Computed values

According to SevenNet-0 (machine-learned potential), BeAgAuGeO₄ [I-4] (remark: doubtful: the cell and its end members may not have kept one structure) has an enthalpy of mixing ΔH_mix from the I-4 end members BeAg₂GeO₄ and BeAu₂GeO₄ of -4.35 meV per atom.